Compound; Symmetry; Case; Functional; Density of states within about 0.2 eV of the Fermi level [states/eV per atom]; Mean in-plane stress, positive in tension [GPa]
orthorhombic TaNbW2C2N2; Pmm2, orthorhombic; +1.5% isotropic strain within the (001) plane; r2SCAN meta-GGA; 0.085; 12.11